First-principles data

According to r²SCAN+rVV10, β-MnB has a net spin moment of 1.0 Bohr magnetons per atom. In experiments on it, the saturation moment per atom is 0.96 μB (extrapolated to 0 K). According to vdW-DF2, PbRuTeO₆ in No. 149 (at p = 10 GPa) has a net spin moment of 0.2 Bohr magnetons per atom. At the PBEsol level, MnZn₄ in No. 229 (remark: not the ground state) shows a net spin moment of 0.0 Bohr magnetons per atom. At the mBEEF level, MnRu₃Sn₈ in No. 89 shows a net spin moment of 0.3 Bohr magnetons per atom. According to TM, MnS₂ in No. 166 has a net spin moment of 1.0 Bohr magnetons per atom. According to LDA, Mo₃S₄Se₂ in No. 156 (at the lattice parameters of Zr₃S₄Se₂) has a net spin moment of 0.0 Bohr magnetons per atom. At the r2SCAN level, MnPb₂ in No. 140 (remark: not the ground state) shows a net spin moment of 1.3 Bohr magnetons per atom. At the HSE06 level, Mo₂O₂IBr₃ in No. 1 (remark: doubtful) shows a net spin moment of 0.3 Bohr magnetons per atom. According to HSE06, MoFe₂AlN in No. 123 (remark: doubtful) has a net spin moment of 0.8 Bohr magnetons per atom. According to r2SCAN, NaGdSe₂ in No. 166 has a net spin moment of 1.8 Bohr magnetons per atom. According to LDA, MnTlAl2 in I4/mmm (remark: not the ground state) has a net spin moment of 0.7 Bohr magnetons per atom. At the HSE06 level, DyZr₂N₃ in No. 164 shows a net spin moment of 0.8 Bohr magnetons per atom.